Compound & Symmetry & Case & Theory & Computed band-gap energy [eV] \\
\hline
CsGeSbCl6 & P312 & same cell size and shape as CsGeSbBr6 & DFT (PBEsol) & 2.73 \\
Li2BaAsP & I4mm & - & SOGGA11-X & 2.40 \\
Mg5ZnO6 & R32 & -1% biaxial strain in the (0001) plane & M06-SX & 4.88 \\
TaNb6Pd & I4/mmm & - & DFT (PBEsol) & 0.00 \\